First-principles data

compound & case & method & remark & result \\
\hline
OH-terminated amorphous HfO$_{2}$ (6.7 OH nm⁻²) & Cl atom (bonded to Si; accepting an H bond from O) of intact adsorbed SiMeCl3, 0.84 nm⁻² coverage & PBEsol ΔSCF on r2SCAN+rVV10 geometries & its lab check passed, but had no case like this; one small patch, and a learned potential made the glass; at best metastable, as a reacted form is lower; a bond of the surface opens & core-level Cl 2p3/2 binding energy (from the vacuum level of the adsorbate-free surface, calibrated to one measured line) 204.29 eV \\
pristine Pt(111) & Cl atom (in Cl4Ta; bonded to Ta; one of 2 alike) of the adsorbed product of the step TaCl5 → TaCl4* + Cl*, 0.94 nm⁻² coverage & PBEsol ΔSCF on r2SCAN+rVV10 geometries & its lab check passed, but had no case like this; the program warned about the relaxation's electronic state; the product may have lower forms & core-level Cl 2p3/2 binding energy (from the Fermi level, calibrated to one measured line) 198.05 eV \\
1 ML H(fcc)/Ru(0001) & Cl atom (bonded to In; one of 3 alike) of intact adsorbed InCl3, 0.99 nm⁻² coverage & r2SCAN ΔSCF on r2SCAN+rVV10 geometries & its lab check passed, but had no case like this & core-level Cl 2p3/2 binding energy (from the Fermi level, calibrated to one measured line) 197.40 eV \\
buckled-dimer Si$_{0.5}$Ge$_{0.5}$(100)p(2×2) surface without adsorbates & Cl atom (bonded to Si of the surface) of reacted Si2Cl6 (split into Cl5Si2 (on Ge) and Cl (on Si)), 0.82 nm⁻² coverage & HSE06 ΔSCF on r2SCAN+rVV10 geometries & its lab check passed, but had no case like this; one random arrangement of the alloy; other products may be lower & core-level Cl 2p3/2 binding energy (from the vacuum level of the adsorbate-free surface, calibrated to one measured line) 203.85 eV \\
α-cristobalite SiO$_{2}$(101) with a surface OCH$_{3}$ density of 4.9 nm⁻² & Cl atom (in AlCl2; bonded to Al; one of 2 alike) of reacted AlCl3 (split into AlCl2 (on O) and CH3Cl (with CH3 from the slab, with no bond to the surface)), 0.61 nm⁻² coverage & HSE06 ΔSCF on r2SCAN+rVV10 geometries & its lab check passed, but had no case like this; other products may be lower & core-level Cl 2p3/2 binding energy (from the vacuum level of the adsorbate-free surface, calibrated to one measured line) 203.60 eV \\
Si(111), with one Cl on each top Si atom & Cl atom (bonded to Si of the surface) of reacted ClF3 (split into Cl (on Si), 2 × F (on Si) and Cl2FSi (with Cl2Si from the slab, with no bond to the surface)), coverage 0.87 per nm² & PBEsol ΔSCF on r2SCAN+rVV10 geometries & other products may be lower & core-level Cl 2p3/2 binding energy (from the vacuum level of the adsorbate-free surface, calibrated to one measured line) 204.36 eV \\
bare MgO(100) & Cl atom (in Cl3Si; bonded to Si, and to Mg of the surface; Cl-Si 2.07 Å, Cl-surface Mg 2.68 Å) of the adsorbed product of the step Si2Cl6 → SiCl3* + SiCl3* (SiCl3 = trichlorosilyl), coverage 0.71 per nm² & r2SCAN ΔSCF on r2SCAN+rVV10 geometries & its lab check passed, but had no case like this; the product may have lower forms & core-level Cl 2p3/2 binding energy (from the vacuum level of the adsorbate-free surface, calibrated to one measured line) 204.97 eV \\
Ir(111) surface with a 1/4 ML (2×2) oxygen overlayer in fcc hollow sites & Cl atom (in Cl4Nb; bonded to Nb, and to Ir of the surface; Cl-Nb 2.82 Å, Cl-surface Ir 2.41 Å) of reacted NbCl5 (split into Cl4Nb (on Ir and O) and Cl (on Ir)), 0.98 nm⁻² coverage & RPBE ΔSCF on r2SCAN+rVV10 geometries & its lab check passed, but had no case like this; other products may be lower & core-level Cl 2p3/2 binding energy (from the Fermi level, calibrated to one measured line) 197.55 eV \\
pristine anatase TiO$_{2}$(101) & Cl atom (bonded to Ti of the surface) of reacted SiH2Cl2 (split into ClH2Si (on O and Ti) and Cl (on Ti)), 0.86 nm⁻² coverage & PBEsol ΔSCF on r2SCAN+rVV10 geometries & its lab check passed, but had no case like this; other products may be lower & core-level Cl 2p3/2 binding energy (from the vacuum level of the adsorbate-free surface, calibrated to one measured line) 203.34 eV \\
pristine Cu(111) & Cl atom (bonded to 3 Cu of the surface) of the adsorbed product of the step TaCl5 → TaCl4* + Cl*, 1.14 nm⁻² coverage & PBEsol ΔSCF on r2SCAN+rVV10 geometries & its lab check passed, but had no case like this; the product may have lower forms & core-level Cl 2p3/2 binding energy (from the Fermi level, calibrated to one measured line) 198.37 eV \\
ZrO$_{2}$(-111) (monoclinic, clean surface) & Cl atom (bonded to Si; Cl-Si 2.04 Å; one of 2 alike) of intact adsorbed Si2Cl6, 0.75 nm⁻² coverage & HSE06 ΔSCF on r2SCAN+rVV10 geometries & its lab check passed, but had no case like this; at best metastable, as a reacted form is lower & core-level Cl 2p3/2 binding energy (from the vacuum level of the adsorbate-free surface, calibrated to one measured line) 204.83 eV \\
pristine Rh(111) & Cl atom (bonded to 3 Rh of the surface) of the adsorbed product of the step MoOCl4 → MoOCl3* + Cl*, 1.01 nm⁻² coverage & PBEsol ΔSCF on r2SCAN+rVV10 geometries & its lab check passed, but had no case like this; the product may have lower forms & core-level Cl 2p3/2 binding energy (from the Fermi level, calibrated to one measured line) 198.64 eV \\
pristine Ta(110) & Cl atom (bonded to Mo, and to 3 Ta of the surface; one of 4 alike) of intact adsorbed MoCl5, 0.81 nm⁻² coverage & PBEsol ΔSCF on r2SCAN+rVV10 geometries & its lab check passed, but had no case like this; at best metastable, as a reacted form is lower & core-level Cl 2p3/2 binding energy (from the Fermi level, calibrated to one measured line) 200.03 eV \\
bare GaAs(110) surface & Cl atom (in Cl3Ti; bonded to Ti; one of 3 alike) of the adsorbed product of the step TiCl4 → TiCl3* + Cl*, 0.74 nm⁻² coverage & HSE06 ΔSCF on r2SCAN+rVV10 geometries & its lab check passed, but had no case like this; the product may have lower forms; less sure, as electrons probably drifted into a level that the hole pulls down & core-level Cl 2p3/2 binding energy (from the vacuum level of the adsorbate-free surface, calibrated to one measured line) 204.46 eV \\
clean (010) face of orthorhombic NiSi (Pnma, shortest axis b) & Cl atom (bonded to Si of the surface; one of 2 alike) of intact adsorbed InCl3, 0.89 nm⁻² coverage & r2SCAN ΔSCF on r2SCAN+rVV10 geometries & its lab check passed, but had no case like this; the thin slab distorts; the surface is metastable, as it has a lower form; partly dissociated, with a bond stretched by over 18%; at best metastable, as a reacted form is lower & core-level Cl 2p3/2 binding energy (from the Fermi level, calibrated to one measured line) 198.92 eV \\
bare 4H-SiC(11-20) & Cl atom (bonded to Si of the surface) of reacted SiH2Cl2 (split into ClH2Si (on C and Si) and Cl (on Si)), 0.93 nm⁻² coverage & HSE06 ΔSCF on r2SCAN+rVV10 geometries & its lab check passed, but had no case like this; other products may be lower & core-level Cl 2p3/2 binding energy (from the vacuum level of the adsorbate-free surface, calibrated to one measured line) 204.22 eV \\
clean CoSi$_{2}$(111) with the surface stacking sequence Si/Co/Si & Cl atom (bonded to Si and Co of the surface) of reacted GaCl3 (split into Cl2Ga (on Co and Si) and Cl (on Co and Si)), 0.91 nm⁻² coverage & r2SCAN ΔSCF on r2SCAN+rVV10 geometries & its lab check passed, but had no case like this; other products may be lower & core-level Cl 2p3/2 binding energy (from the Fermi level, calibrated to one measured line) 198.78 eV \\